r2SCAN on HSE06 geometries predicts that a substitutional Au impurity at the Si site in 3C-carborundum in F-43m (3C polytype, charge -2, spin 1/2, about Cs symmetry, nucleus: Au with 4 C at 2.14 to 2.15 Å, part of the defect, 2.14 Å from the atom with the most spin) (remark: transition-metal guests' couplings missed their lab check; the orbital term is left out, and may be large) has an isotropic hyperfine parameter a for ¹⁹⁷Au of -59.1 MHz and an axial hyperfine constant b of the ¹⁹⁷Au nucleus (where A∥ = a + 2b) of 19.3 MHz.